First-principles data

[ωB97M-V/C-PCM//B3LYP-D4 with no outer waters and a literature proton hydration energy] aqueous half-reaction [Cu(C6H5N3)(H2O)5]²⁺ + e⁻ ⇌ [Cu(C6H5N3)(H2O)2]⁺ + 3 H2O, ligand, in any protonation state: benzotriazole (remark: the same calculation in ωB97M-V/SMD missed its lab check; a structure keeps a stray imaginary mode): standard electrode potential vs SHE = 1.03 V
[ωB97M-V/SMD//B3LYP-D4 with no outer waters] aqueous half-reaction [SbOF(OH)4]²⁻ + 2 H⁺ + 2 e⁻ ⇌ [SbF(OH)4]²⁻ + H2O (remark: this method missed its lab check; the method's mean absolute error on like measurements is 0.49 V): standard electrode potential vs SHE = 0.34 V
[LC-ωPBE-D3(BJ)/SMD//B3LYP-D4 with no outer waters and a literature proton hydration energy] aqueous half-reaction [Co(H2O2)(O2)(H2O)4]⁺ + e⁻ ⇌ [Co(HO2)2(H2O)3] + H2O, ligand, in any protonation state: peroxide (remark: the same calculation in ωB97M-V/SMD missed its lab check; the method's mean absolute error on like measurements is 0.44 V; a ligand is largely a radical, so the oxidation state is only formal): standard electrode potential vs SHE = 0.40 V
[ωB97M-V/C-PCM//B3LYP-D4 with no outer waters and a literature proton hydration energy] aqueous half-reaction [CeF5(H2O)2]⁻ + e⁻ ⇌ [CeF5]²⁻ + 2 H2O (remark: the same calculation in ωB97M-V/SMD missed its lab check): standard electrode potential vs SHE = 0.04 V
[r2SCAN-D4/SMD//B3LYP-D4 with no outer waters] 2-electron reduction of aqueous [SbF(OH)5]⁻ to [SbF(OH)3]⁻ with uptake of 2 H⁺ and loss of 2 H2O (remark: the same calculation in ωB97M-V/SMD missed its lab check; the method's mean absolute error on like measurements is 0.26 V): standard electrode potential vs SHE = 0.34 V
[r2SCAN-D4/SMD//B3LYP-D4 with no outer waters and a literature proton hydration energy] aqueous half-reaction [RuF3(OH)(H2O)2] + e⁻ ⇌ [RuF3(OH)(H2O)2]⁻ (remark: the same calculation in ωB97M-V/SMD missed its lab check; the method's mean absolute error on like measurements is 0.26 V): standard electrode potential vs SHE = -0.23 V
[ωB97M-V/C-PCM//B3LYP-D4 with no outer waters and a literature proton hydration energy] the aqueous half-reaction [Co(C2H8N2)(H2O)4]³⁺ + e⁻ ⇌ [Co(C2H8N2)(H2O)4]²⁺, ligand, in any protonation state: ethylenediamine (remark: the same calculation in ωB97M-V/SMD missed its lab check): standard electrode potential vs SHE = 2.45 V
[ωB97M-V/SMD//B3LYP-D4 with no outer waters] the aqueous half-reaction [SnCl2(OH)4]²⁻ + 2 H⁺ + 2 e⁻ ⇌ [SnCl2(OH)2]²⁻ + 2 H2O (remark: this method missed its lab check; the method's mean absolute error on like measurements is 0.49 V): standard electrode potential vs SHE = 0.16 V
[ωB97M-V/SMD//B3LYP-D4 with no outer waters and a literature proton hydration energy] the aqueous half-reaction [SnCl2(H2O)4]²⁺ + 2 e⁻ ⇌ [SnCl2(H2O)2] + 2 H2O (remark: this method missed its lab check; the method's mean absolute error on like measurements is 0.49 V): standard electrode potential vs SHE = 0.97 V
[r2SCAN-D4/SMD//B3LYP-D4 with no outer waters and a literature proton hydration energy] aqueous half-reaction [VO(OH)(H2O)4]⁺ + e⁻ ⇌ [V(OH)3(H2O)3] (remark: the same calculation in ωB97M-V/SMD missed its lab check; the method's mean absolute error on like measurements is 0.26 V): standard electrode potential vs SHE = -0.39 V
[PBE0-D3(BJ)/SMD//B3LYP-D4 with 12 explicit outer waters] the aqueous half-reaction [VO2(H2O)4]⁺ + H⁺ + e⁻ ⇌ [VO(OH)(H2O)4]⁺ (remark: the method's mean absolute error on like measurements is 0.19 V): standard electrode potential vs SHE = 0.99 V
[LC-ωPBE-D3(BJ)/SMD//B3LYP-D4 with no outer waters] aqueous half-reaction [MoO3Cl]⁻ + 2 H2O + H⁺ + e⁻ ⇌ [MoOCl(OH)3(H2O)]⁻ (remark: the same calculation in ωB97M-V/SMD missed its lab check; the method's mean absolute error on like measurements is 0.44 V): standard electrode potential vs SHE = 0.09 V